Q: What does r2SCAN+rVV10 give for C6H6N2O4S [P21]?
A: The 44 component of the elastic stiffness tensor in Voigt notation is 5.1 GPa, the 55 component of the elastic stiffness tensor in Voigt notation is 14.3 GPa, the 66 component of the elastic stiffness tensor in Voigt notation is 7.2 GPa, the 15 component of the elastic stiffness tensor in Voigt notation is 2.4 GPa, the 25 component of the elastic stiffness tensor in Voigt notation is 0.5 GPa and the 35 component of the elastic stiffness tensor in Voigt notation is 6.5 GPa.

Q: What does r²SCAN give for dhcp La [P63/mmc]?
A: The average QTAIM charge of La is 0.00 e.

Q: What does r2SCAN+rVV10 give for C30H32Cl2Cu2N6O2S2 [C2/m]?
A: The energy above the ground-state hull is 230 meV atom⁻¹, the cohesive energy Ec is 4.80 eV per atom and the mass density is 1.75 g/cm3.

Task: estimate the r²SCAN result for ZnRuCrNb [F-43m].
Answer: ε′(633 nm) 7.2 and ε″(633 nm) 30